First-principles data

BH2 on Ru(10-15) was studied in optB88-vdW//rev-vdW-DF2 (remark: the same calculation in rev-vdW-DF2 missed its lab check), where its ΔEf [BH3(g)/H2(g) reference] equals -2.46 eV.